DFT results

* omega-phase Zr, neutral C in an interstitial position (C_i), pure-element reservoirs, 36-atom supercell: r2SCAN (remark: doubtful: it includes the strain energy of another functional's geometry) formation energy E_f -1.85 eV
* NbMoN2 (P-6m2), neutral Mo vacancy, 36-atom cell: PBE average nearest-neighbor outward relaxation at the defect site 0.103 angstrom, maximum host-atom displacement 0.114 angstrom